Calculated properties

* MoWSeS₃ (P3m1): r²SCAN + spin-orbit coupling (remark: The undoped crystal's own electrons and holes change the coefficient by 10 μV/K or more up to 10¹⁹ per cm³ at 900 K, and the second set's often at heavier doping and lower temperature too. Those values hang on the gap, and on giving electrons and holes the same relaxation time. r2SCAN usually makes a gap too narrow. HSE06 gives these bands a gap of 1.08 eV) intrinsic Seebeck coefficient along the c axis at 600 K 765 uV/K, intrinsic Seebeck coefficient along the c axis at 900 K 477 uV/K
* MgSrGe (Pnma): HSE06 + spin-orbit coupling intrinsic Seebeck coefficient along the c axis at 300 K 132 uV/K
* Tl₃SbS₄ (P-1): HSE06 + spin-orbit coupling 900 K thermoelectric power (TEP) without doping -430 uV/K
* W3Te2Se4 (P-6m2): r²SCAN + spin-orbit coupling (remark: The undoped crystal's own electrons and holes change the coefficient by 10 μV/K or more up to 10¹⁸ per cm³ at 600 K and up to 10¹⁹ at 900 K, and the second set's often at heavier doping and lower temperature too. Those values, of which some even have their sign reversed, hang on the gap, and on giving electrons and holes the same relaxation time. r2SCAN usually makes a gap too narrow. HSE06 gives these bands a gap of 0.77 eV) intrinsic Seebeck coefficient along the c axis at 300 K -1186 uV/K
* MgBa₂SbAs (Cmc2₁): r²SCAN + spin-orbit coupling (remark: The undoped crystal's own electrons and holes change the coefficient by 10 μV/K or more up to 10¹⁸ per cm³ at 900 K, and the second set's often at heavier doping and lower temperature too. Those values hang on the gap, and on giving electrons and holes the same relaxation time. r2SCAN usually makes a gap too narrow. HSE06 gives these bands a gap of 1.24 eV) Seebeck tensor component Sbb at 900 K without doping -4 uV/K, intrinsic Seebeck coefficient along the c axis at 600 K -165 uV/K, intrinsic Seebeck coefficient along the c axis at 900 K -153 uV/K
* Sb₂TeSe₂ (R3m): r²SCAN + spin-orbit coupling (remark: The undoped crystal's own electrons and holes change the coefficient by 10 μV/K or more up to 10¹⁹ per cm³ at 600 K and up to 10²⁰ at 900 K, and the second set's often at heavier doping and lower temperature too. Those values hang on the gap, and on giving electrons and holes the same relaxation time. r2SCAN usually makes a gap too narrow. HSE06 gives these bands a gap of 0.32 eV) thermopower S (undoped, a direction, 900 K) 9 uV/K
* Ag₂BaSiTe₃S (Cm): HSE06 + spin-orbit coupling Seebeck coefficient S of the undoped material in its most conductive direction at 600 K 95 uV/K, Seebeck coefficient S of the undoped material at 600 K along the principal axis of lowest conductivity -65 uV/K
* NiNbB₂ (Pnma): r²SCAN + spin-orbit coupling (remark: The undoped crystal's own electrons and holes change the coefficient by 10 μV/K or more up to 10²¹ per cm³ at 300 K, up to 10²¹ at 600 K and up to 10²¹ at 900 K, and the second set's often at heavier doping and lower temperature too. Those values, of which some even have their sign reversed, hang on the overlap, and on giving electrons and holes the same relaxation time. r2SCAN can close a real gap) thermopower S (undoped, a direction, 300 K) -2 uV/K, thermopower S (undoped, a direction, 600 K) -8 uV/K, Seebeck tensor component Sbb at 600 K without doping 1 uV/K, Seebeck tensor component Sbb at 900 K without doping 2 uV/K
* ZnSr₂SbP (P2₁/m): HSE06 + spin-orbit coupling undoped Seebeck coefficient along the second-best conducting direction at 600 K -194 uV/K, undoped Seebeck coefficient along the second-best conducting direction at 900 K -61 uV/K, Seebeck coefficient S of the undoped material at 900 K along the principal axis of lowest conductivity 45 uV/K
* Ba₅Sb₂O₂ (P4/mmm): HSE06 + spin-orbit coupling 300 K thermoelectric power (TEP) without doping 13 uV/K
* Nb₂TiO₇ (Cm): r²SCAN + spin-orbit coupling (remark: The holes are so heavy that they may hop rather than move in bands, which the calculation assumes) Seebeck coefficient S of the undoped material in its most conductive direction at 900 K -724 uV/K, undoped Seebeck coefficient along the second-best conducting direction at 900 K -1083 uV/K, Seebeck coefficient S of the undoped material at 900 K along the principal axis of lowest conductivity -1055 uV/K
* NbYN₂ (P6₃/mmc): r²SCAN + spin-orbit coupling (remark: The undoped crystal's own electrons and holes change the coefficient by 10 μV/K or more up to 10¹⁸ per cm³ at 300 K, up to 10¹⁹ at 600 K and up to 10²⁰ at 900 K, and the second set's often at heavier doping and lower temperature too. Those values hang on the gap, and on giving electrons and holes the same relaxation time. r2SCAN usually makes a gap too narrow. HSE06 gives these bands a gap of 0.35 eV) 900 K thermoelectric power (TEP) without doping -3 uV/K
* Ca₂Sb₂O₂Se₃ (C2/m): HSE06 + spin-orbit coupling 300 K thermoelectric power (TEP) without doping 50 uV/K, 600 K thermoelectric power (TEP) without doping 1 uV/K
* CuGeIrS₄ (Imma): HSE06 + spin-orbit coupling 900 K thermoelectric power (TEP) without doping -370 uV/K
* BiAsS₃ (Pnma): HSE06 + spin-orbit coupling thermopower S (undoped, a direction, 600 K) -379 uV/K, Seebeck tensor component Sbb at 600 K without doping -887 uV/K, intrinsic Seebeck coefficient along the c axis at 600 K 608 uV/K
* Ba2OTe (P4/nmm): r²SCAN + spin-orbit coupling 900 K thermoelectric power (TEP) without doping -525 uV/K
* Mo₂TiSe₄S₂ (P3m1): HSE06 + spin-orbit coupling 600 K thermoelectric power (TEP) without doping 0 uV/K
* SnSiSe₄ (P-42c): HSE06 + spin-orbit coupling 600 K thermoelectric power (TEP) without doping -866 uV/K
* Ag₂GeTe₂S (Cmc2₁): r²SCAN + spin-orbit coupling (remark: The undoped crystal's own electrons and holes change the coefficient by 10 μV/K or more up to 10¹⁸ per cm³ at 300 K, up to 10¹⁹ at 600 K and up to 10²⁰ at 900 K, and the second set's often at heavier doping and lower temperature too. Those values, of which some even have their sign reversed, hang on the gap, and on giving electrons and holes the same relaxation time. r2SCAN usually makes a gap too narrow. HSE06 gives these bands a gap of 0.62 eV) thermopower S (undoped, a direction, 300 K) -81 uV/K
* RuSbAs (Pmn21): HSE06 + spin-orbit coupling thermopower S (undoped, a direction, 300 K) 41 uV/K, thermopower S (undoped, a direction, 600 K) -14 uV/K, thermopower S (undoped, a direction, 900 K) -46 uV/K, Seebeck tensor component Sbb at 300 K without doping 214 uV/K, Seebeck tensor component Sbb at 600 K without doping 85 uV/K, Seebeck tensor component Sbb at 900 K without doping 37 uV/K
* Cu₂YLaO₂Te₂ (P4mm): r²SCAN + spin-orbit coupling 600 K thermoelectric power (TEP) without doping 228 uV/K
* Bi₂Pb₂Se₅ (P-3m1): HSE06 + spin-orbit coupling thermopower S (undoped, a direction, 600 K) -57 uV/K, thermopower S (undoped, a direction, 900 K) -17 uV/K
* InLaPO (R-3m): r²SCAN + spin-orbit coupling intrinsic Seebeck coefficient along the c axis at 900 K 259 uV/K
* MgSrBaAsP (Cmc2₁): r²SCAN + spin-orbit coupling intrinsic Seebeck coefficient along the c axis at 600 K -20 uV/K
* Bi₄Se₅S (C2/m): HSE06 + spin-orbit coupling Seebeck coefficient S of the undoped material at 300 K along the principal axis of lowest conductivity -16 uV/K
* GaGeSb (P-3m1): r²SCAN + spin-orbit coupling (remark: The undoped crystal's own electrons and holes change the coefficient by 10 μV/K or more up to 10²⁰ per cm³ at 300 K, up to 10²⁰ at 600 K and up to 10²⁰ at 900 K, and the second set's often at heavier doping and lower temperature too. Those values hang on the overlap, and on giving electrons and holes the same relaxation time. r2SCAN can close a real gap) 300 K thermoelectric power (TEP) without doping 1 uV/K, 600 K thermoelectric power (TEP) without doping 0 uV/K
* W₂Ca₃N₆ (I4/mmm): r²SCAN + spin-orbit coupling (remark: The undoped crystal's own electrons and holes change the coefficient by 10 μV/K or more up to 10²¹ per cm³ at 300 K, up to 10²¹ at 600 K and up to 10²¹ at 900 K, and the second set's often at heavier doping and lower temperature too. Those values hang on the overlap, and on giving electrons and holes the same relaxation time. r2SCAN can close a real gap. HSE06 gives these bands no gap) intrinsic Seebeck coefficient along the c axis at 300 K -7 uV/K, intrinsic Seebeck coefficient along the c axis at 600 K -15 uV/K
* BiBa₄PO (I4mm): HSE06 + spin-orbit coupling 300 K thermoelectric power (TEP) without doping -39 uV/K
* TaO2 (I41/a): HSE06 + spin-orbit coupling thermopower S (undoped, a direction, 600 K) -896 uV/K
* AlRh₅Sc₂B₂ (P4/mbm): r²SCAN + spin-orbit coupling (remark: The undoped crystal's own electrons and holes change the coefficient by 10 μV/K or more up to 10²¹ per cm³ at 300 K, up to 10²¹ at 600 K and up to 10²¹ at 900 K, and the second set's often at heavier doping and lower temperature too. Those values hang on the overlap, and on giving electrons and holes the same relaxation time. r2SCAN can close a real gap) 900 K thermoelectric power (TEP) without doping 32 uV/K
* Al₂Se₅ (C2/m): HSE06 + spin-orbit coupling 900 K thermoelectric power (TEP) without doping -437 uV/K
* Bi₂CaBa₂ (Cmc2₁): HSE06 + spin-orbit coupling thermopower S (undoped, a direction, 600 K) -476 uV/K, thermopower S (undoped, a direction, 900 K) -344 uV/K, Seebeck tensor component Sbb at 600 K without doping -554 uV/K, Seebeck tensor component Sbb at 900 K without doping -356 uV/K, intrinsic Seebeck coefficient along the c axis at 600 K -48 uV/K, intrinsic Seebeck coefficient along the c axis at 900 K -180 uV/K